First-principles data

Within ωB97M-V//ωB97X-D3(BJ), the gas-phase reaction Ga(CH3)2F + HF → Ga(CH3)F2 + CH4 is found to have a ΔH of reaction at 298 K of -99.0 kJ/mol, a free enthalpy of reaction ΔrG at 100 °C and 1 bar of -95.0 kJ/mol, a free enthalpy of reaction ΔrG at 200 °C and 1 bar of -94.0 kJ/mol, a free enthalpy of reaction ΔrG at 300 °C and 1 bar of -92.9 kJ/mol and a free enthalpy of reaction ΔrG at 400 °C and 1 bar of -91.6 kJ/mol.

the gas-phase reaction Ta(CH3)3Cl2 + HCOOH → Ta(HCOO)(CH3)3Cl + HCl was studied in PW6B95-D3(BJ)//ωB97X-D3(BJ) (remark: the same calculation in ωB97M-V missed its lab check on transition metals' reaction enthalpies), where its ΔH of reaction at 298 K equals 18.1 kJ/mol.

the gas-phase ligand exchange WH2Cp2 + Al(N(CH3)2)3 → WH(N(CH3)2)Cp2 + AlH(N(CH3)2)2 was studied in PBE0-D3(BJ)//ωB97X-D3(BJ) (remark: not checked against measurements), where its ΔH of reaction at 298 K equals 105.5 kJ/mol.

Within PBE0-D3(BJ), the gas-phase reaction Zn(C2H5)2 → Zn(CH3CH) + C2H6 (remark: not checked against measurements) is found to have a molar reaction enthalpy at 298 K of 241.1 kJ/mol and an entropy change on reaction at a temperature of 298 K and a pressure of 1 bar of 155 J/(mol K).